Calculated properties

## low-density non-crystalline InGaZnO4 (mass density 4.75 g/cm³), O atom (bonded to 1 In, 1 Ga and 1 Zn at 1.82 to 2.05 Å), melt-quench model no. 6, without defects
LAK on r2SCAN geometries results
remark: such values missed their lab check; a learned potential made the glass
quadrupole coupling C_Q of ¹⁷O: 3.90 MHz